Simulation summary

PBE0-D3(BJ) run on gaseous Cr(PF3)4 finished: shortest centre–ligand Cr–P bond length = 2.123 Å, maximum centre–ligand Cr–P bond distance = 2.206 Å, intrinsic atomic orbital charge on the central Cr = -0.11 e, Bader charge of the central Cr atom = 0.66 e